Simulation summary

We ran HSE06 on r2SCAN geometries on an O atom (bonded to 3 In and 1 Zn at 1.89 to 2.49 Å) in amorphous 3:1:2 indium-gallium-zinc oxide (defect-free, melt-quenched sample 3) (remark: such values missed their lab check; a learned potential made the glass; the sign means little, as η is near 1) and found that its quadrupole coupling C_Q of ¹⁷O is -1.68 MHz.
When an O atom (bonded to 1 Ga and 2 Zn at 1.80 to 1.92 Å) in a-InGaZnO4 (cooling rate 3 K/ps) (defect-free, melt-quenched sample 2) is calculated with LAK on r2SCAN geometries (remark: such values missed their lab check; a learned potential made the glass), the quadrupole coupling C_Q of ¹⁷O is 3.61 MHz.
We ran DFT (PBEsol) on randomly distributed Si vacancies in cubic NiSi2 (nickel disilicide) in Fm-3m, cubic (18% of Si sites, equivalent to 12.1 per 100 total lattice sites) (remark: not fully relaxed) and found that its typical distance from Ni to the nearest Ni is 3.45 Å, its typical distance from Ni to the nearest Si is 2.26 Å and its typical distance from Si to the nearest Si is 2.57 Å.
We ran r2SCAN-D4//ωB97X-D3(BJ) on the electron-attachment-induced fragmentation of vapor-phase C2F5 into CF3CF⁻ and neutral F (parent molecule: pentafluoroethyl radical) (remark: not checked against measurements) and found that its thermochemical threshold energy at 0 K is 3.05 eV.